When Rb$_{2}$CuAuO$_{4}$ (Amm2, #38) is calculated with OFR2 (remark: doubtful: it includes the strain energy of another functional's geometry), the mixing energy relative to RbCuO$_{2}$ and RbAuO$_{2}$ in the Cmcm structure is 11.18 meV/atom.